MACE-MPA-0 (machine-learned potential) gives Ti4IrCu3 intermetallic [P4mm, no. 99] a volume of 14.7 Å³ per atom.
r2SCAN gives Hf3Mg2 intermetallic [R-3m, no. 166] a volume of 21.5 Å³ per atom.